tetragonal ScIrBi (#107) / r2SCAN+rVV10 / largest atomic moment 0.14 μB / magnetisation 0.01 T / size of the spin polarisation at Fermi level 1 % / lead of parallel spins over the best other order 4 meV per magnetic atom
monoclinic Cu2SnO3 (#12) / DFT-HSE06 / computed band gap 0.74 eV
cubic Li3SbSe4 (#215) / r2SCAN+rVV10 / formation energy -0.80 eV per atom
WS2, doped with 10^20.6 cm⁻³ Nb, grown at 850 °C with anion share 0.85 / HSE06 defect energies with mass action (remark: an upper limit) / log10 of the compensating charge per cm³ 12
rock-salt yttrium monotelluride (#225), compare: structure / PBE against the same structure / energy in PBE above the lower structure in its try's report 38 meV per atom
SrNi2 (Fd-3m) / DFT-r2SCAN / largest atomic moment 0.16 μB / magnetisation 0.06 T / size of the spin polarisation at Fermi level 10 % / lead of parallel spins over the best other order 1 meV per magnetic atom
orthorhombic Ce3Ni4Si4 (#71) / DFT-r2SCAN / volume 17.3 Å³ per atom
LiB2PS2 (I-4m2) / G0W0 from r2SCAN / least direct gap by G0W0 from r2SCAN 2.47 eV / excess of the least direct gap over the band gap by G0W0 from r2SCAN 0.00 eV